{"formula": "a shorted capacitor of wurtzite AlN (0001) between Ni-ended NiAl(001) electrodes", "case": "8 cation planes thick, CsCl-type NiAl strained to fit the film, abrupt single-domain model, planes counted from the interface that the polarization points away from", "xc": "r2SCAN+rVV10", "remark": "not checked against measurements; the electrode is strained by up to 6.0%", "g(EF) for cation layer 1 [per eV per cation]": 0.0055, "g(EF) for cation layer 2 [per eV per cation]": 0.0014, "g(EF) for cation layer 3 [per eV per cation]": 0.00012, "g(EF) for cation layer 4 [per eV per cation]": 2.2e-05, "g(EF) for cation layer 5 [per eV per cation]": 4.8e-05, "g(EF) for cation layer 6 [per eV per cation]": 0.00037}
{"formula": "shorted MFM stack of VN(110)/o-Hf₀.₅Zr₀.₅O₂(001) (Pca21)/VN(110)", "case": "8 cation planes thick, ordered alloy, rock-salt VN strained to fit the film, single domain, polarization counted from cubic fluorite, planes counted from the interface that the polarization points away from", "xc": "r2SCAN+rVV10", "remark": "not checked against measurements; the electrode is strained by up to 6.4%; an electrode reconstructed; an interface reacted", "g(EF) for cation layer 1 [per eV per cation]": 0.021, "g(EF) for cation layer 2 [per eV per cation]": 0.00085, "g(EF) for cation layer 3 [per eV per cation]": 6.9e-05, "g(EF) for cation layer 4 [per eV per cation]": 8.5e-06, "g(EF) for cation layer 5 [per eV per cation]": 2.4e-05, "g(EF) for cation layer 6 [per eV per cation]": 0.00026}
{"formula": "short-circuited Ru(0001)/ZrO₂(001)/Ru(0001) capacitor with a monoclinic (P21/c) film", "case": "8 cation planes thick, clamped to the polar phase's lattice, twofold axis a along the polar phase's long axis, hcp Ru strained to fit the film, abrupt single-domain model, planes counted from an interface, mean of both sides", "xc": "r2SCAN+rVV10", "remark": "not checked against measurements; the electrode is strained by up to 5.5%", "g(EF) for cation layer 1 [per eV per cation]": 0.10, "g(EF) for cation layer 2 [per eV per cation]": 0.00355, "g(EF) for cation layer 3 [per eV per cation]": 0.000225, "g(EF) for cation layer 4 [per eV per cation]": 1.2e-05}
{"formula": "short-circuited Al(111)/ZrO₂(001)/Al(111) capacitor with a polar Pca2_1 film", "case": "8 cation planes thick, fcc Al strained to fit the film, abrupt single-domain model, polarization counted from cubic fluorite, planes counted from the interface that the polarization points away from", "xc": "r2SCAN+rVV10", "remark": "not checked against measurements; the electrode is strained by up to 6.5%", "g(EF) for cation layer 1 [per eV per cation]": 0.067, "g(EF) for cation layer 2 [per eV per cation]": 0.0032, "g(EF) for cation layer 3 [per eV per cation]": 0.00024, "g(EF) for cation layer 4 [per eV per cation]": 2.6e-05, "g(EF) for cation layer 5 [per eV per cation]": 5.4e-05, "g(EF) for cation layer 6 [per eV per cation]": 0.00074}
{"formula": "a shorted capacitor of wurtzite AlN (0001) between CoSi2(110) electrodes", "case": "8 cation planes thick, fluorite-type CoSi2 strained to fit the film, abrupt single-domain model, planes counted from the interface that the polarization points away from", "xc": "r2SCAN+rVV10", "remark": "not checked against measurements", "g(EF) for cation layer 1 [per eV per cation]": 0.0037, "g(EF) for cation layer 2 [per eV per cation]": 0.00039, "g(EF) for cation layer 3 [per eV per cation]": 4.1e-05, "g(EF) for cation layer 4 [per eV per cation]": 9.2e-06, "g(EF) for cation layer 5 [per eV per cation]": 5e-05, "g(EF) for cation layer 6 [per eV per cation]": 0.00038}
{"formula": "short-circuited W(110)/Hf₀.₅Zr₀.₅O₂(001)/W(110) capacitor with a polar Pca2_1 film", "case": "8 cation planes thick, ordered alloy, bcc W strained to fit the film, abrupt single-domain model, polarization counted from cubic fluorite, with 1 O removed for each outermost cation at its top interface, polarized away from the top interface, planes counted from the interface that the polarization points away from", "xc": "r2SCAN+rVV10", "remark": "not checked against measurements", "g(EF) for cation layer 1 [per eV per cation]": 0.33, "g(EF) for cation layer 2 [per eV per cation]": 0.014, "g(EF) for cation layer 3 [per eV per cation]": 0.0011, "g(EF) for cation layer 4 [per eV per cation]": 9.6e-05, "g(EF) for cation layer 5 [per eV per cation]": 5.1e-05, "g(EF) for cation layer 6 [per eV per cation]": 0.00051}
{"formula": "short-circuited Pt(111)/Hf₀.₅Zr₀.₅O₂(001)/Pt(111) capacitor with a polar Pca2_1 film", "case": "8 cation planes thick, ordered alloy, fcc Pt strained to fit the film, abrupt single-domain model, polarization counted from cubic fluorite, polarized from bottom to top, with one O moved from the film's outermost layer into the electrode at the bottom interface, one per 53 Å², neutral cell, planes counted from the interface that the polarization points away from", "xc": "r2SCAN+rVV10", "remark": "not checked against measurements; the electrode is strained by up to 5.7%; an electrode reconstructed", "g(EF) for cation layer 1 [per eV per cation]": 0.030, "g(EF) for cation layer 2 [per eV per cation]": 0.0015, "g(EF) for cation layer 3 [per eV per cation]": 0.00012, "g(EF) for cation layer 4 [per eV per cation]": 1.1e-05, "g(EF) for cation layer 5 [per eV per cation]": 2.9e-05, "g(EF) for cation layer 6 [per eV per cation]": 0.00040}
{"formula": "short-circuited Ir(001)/PbTiO₃(001)/Ir(001) capacitor with a tetragonal P4mm film", "case": "17 cation planes thick, ending in TiO2, fcc Ir strained to fit the film, abrupt single-domain model, planes counted from the interface that the polarization points away from", "xc": "r2SCAN+rVV10", "remark": "not checked against measurements", "g(EF) for cation layer 1 [per eV per cation]": 0.10, "g(EF) for cation layer 2 [per eV per cation]": 0.0064, "g(EF) for cation layer 3 [per eV per cation]": 0.0030, "g(EF) for cation layer 4 [per eV per cation]": 0.00023, "g(EF) for cation layer 5 [per eV per cation]": 0.00012, "g(EF) for cation layer 6 [per eV per cation]": 4e-05}
{"formula": "short-circuited Ir(001)/BaTiO₃(001)/Ir(001) capacitor with a tetragonal P4mm film", "case": "16 cation planes thick, ending in TiO2 below and BaO above, fcc Ir strained to fit the film, abrupt single-domain model, polarized toward the top interface, planes counted from the interface that the polarization points away from", "xc": "r2SCAN+rVV10", "remark": "not checked against measurements", "g(EF) for cation layer 1 [per eV per cation]": 0.11, "g(EF) for cation layer 2 [per eV per cation]": 0.0041, "g(EF) for cation layer 3 [per eV per cation]": 0.0039, "g(EF) for cation layer 4 [per eV per cation]": 9.3e-05, "g(EF) for cation layer 5 [per eV per cation]": 0.00015, "g(EF) for cation layer 6 [per eV per cation]": 2e-06}
{"formula": "short-circuited Ru(0001)/Hf₀.₅Zr₀.₅O₂(111)/Ru(0001) capacitor with a polar Pca2_1 film", "case": "6 cation planes thick, ordered alloy, hcp Ru strained to fit the film, abrupt single-domain model, polarization counted from cubic fluorite, with 1/2 N added for each outermost cation at its top interface, polarized away from the top interface, planes counted from the interface that the polarization points away from", "xc": "r2SCAN+rVV10", "remark": "not checked against measurements", "g(EF) for cation layer 1 [per eV per cation]": 0.032, "g(EF) for cation layer 2 [per eV per cation]": 0.0016, "g(EF) for cation layer 3 [per eV per cation]": 0.00011, "g(EF) for cation layer 4 [per eV per cation]": 0.00029, "g(EF) for cation layer 5 [per eV per cation]": 0.0053, "g(EF) for cation layer 6 [per eV per cation]": 0.11}
{"formula": "ferroelectric o-phase (Pca21) Hf₀.₅Zr₀.₅O₂ (001) layer between two grounded Ti-terminated TiN (111) contacts", "case": "8 cation planes thick, ordered alloy, rock-salt TiN strained to fit the film, abrupt single-domain model, polarization counted from cubic fluorite, with 1/2 O added for each outermost cation at its top interface, polarized toward the top interface, planes counted from the interface that the polarization points away from", "xc": "r2SCAN+rVV10", "remark": "not checked against measurements", "g(EF) for cation layer 1 [per eV per cation]": 0.24, "g(EF) for cation layer 2 [per eV per cation]": 0.013, "g(EF) for cation layer 3 [per eV per cation]": 0.0019, "g(EF) for cation layer 4 [per eV per cation]": 0.00027, "g(EF) for cation layer 5 [per eV per cation]": 0.00048, "g(EF) for cation layer 6 [per eV per cation]": 0.0060}
{"formula": "short-circuited capacitor of tetragonal P4mm KNbO₃(001) with TiC(001) electrodes", "case": "16 cation planes thick, ending in NbO2 below and KO above, rock-salt TiC strained to fit the film, abrupt single-domain model, polarized away from the top interface, planes counted from the interface that the polarization points away from", "xc": "r2SCAN+rVV10", "remark": "not checked against measurements; the electrode is strained by up to 8.1%", "g(EF) for cation layer 1 [per eV per cation]": 0.00040, "g(EF) for cation layer 2 [per eV per cation]": 0.0014, "g(EF) for cation layer 3 [per eV per cation]": 4.6e-05, "g(EF) for cation layer 4 [per eV per cation]": 0.0041, "g(EF) for cation layer 5 [per eV per cation]": 0.00013, "g(EF) for cation layer 6 [per eV per cation]": 0.015}